[DFT (r2SCAN)] CrRh5Ga4 in Pmmm: net magnetic moment = 0.00 μB per atom
[r2SCAN+U+rVV10] Tl₂MnCl₆ in Fm3̄m: largest spin moment within a sphere = 3.13 μB